Calculated properties

ordered In₀.₂₅Ga₀.₇₅Sb₀.₅As₀.₅ (P3m1) | PET-OMat-S (machine-learned potential) | elastic constant C44: 24.01 GPa | Poisson's ratio (Hill average): 0.254 | Vickers hardness (empirical estimate): 4.243 GPa | longitudinal speed of sound in a polycrystal: 4.031 km/s | transverse speed of sound in a polycrystal: 2.315 km/s | elastic Debye temperature: 250.9 K